Computed values

When RuCoRh in P3m1 is calculated with PBEsol (remark: doubtful: the cell and its end members may not have kept one structure), the E_mix (ref. RuCo2 and RuRh2, both P-3m1) is 20.29 meV/atom.